Computed values

AlF3, recoiling Al atom, α-AlF3 structure, bonded to 6 F, 176-atom cell at 0 K, kicked about 3° off [11-20], 38° from pointing at a bonded neighbour, on a line that passes 0.2 Å from the Al atom 4.8 Å ahead, one trajectory after a recoil of 61.6 eV
functional: PBEsol on r2SCAN geometries
remark: not checked against measurements
stored energy of the relaxed damage: 10.62 eV

Al2O3, Al primary knock-on atom (PKA), corundum structure, bonded to 6 O, 190-atom cell at 0 K, kicked about 3° off [0001], 46° from pointing at a bonded neighbour, on a line that passes 0.1 Å from the Al atom 2.6 Å ahead
functional: r2SCAN molecular dynamics
remark: not checked against measurements
stored energy E_stored of the relaxed displacement damage from a primary knock-on atom of 39.1 eV: 2.30 eV

MoS2, S primary knock-on atom (PKA), 2H polytype, bonded to 3 Mo, 150-atom cell at 0 K, at r2SCAN+rVV10's lattice, kicked along [-1 0.04 0.96 0.42], 4° from pointing at a bonded neighbour, on a line that passes 0.2 Å from the Mo atom 2.4 Å ahead, one trajectory after a recoil of 24.8 eV
functional: DFT (r2SCAN)
remark: not checked against measurements
stored energy of the relaxed damage: 6.05 eV